crystal	case	theory	remark	stable charge state at the a-HfO2 VBM [e]	charge state of lowest formation energy at the conduction band minimum of amorphous HfO2 [e]
an O vacancy near the interface of amorphous HfO2 on amorphous SiO2	1.2 Å into the amorphous HfO2 from interface 1	DFT-r2SCAN	one site in one model; shallow levels aren't counted; a nearby site is lower; a lower state of another sort isn't counted; a lower structure may be missing	2	0.00
missing O atom near the interface of amorphous HfO2 with amorphous Al2O3	at a depth of 1.7 Å in amorphous HfO2 from interface 2, with 1 Al and 2 Hf nearest neighbors	TASK	one site in one model; shallow levels aren't counted; includes a wider rearrangement of the stack; the carrier is trapped on other atoms nearby; a lower structure may be missing	2	-1